| crystal | symmetry | method | log moment slope with log volume | hydrostatic bulk modulus [GPa] |
|---|---|---|---|---|
| hexagonal Mn6Si2B | P-62m | r2SCAN meta-GGA | 0.86 | 138 |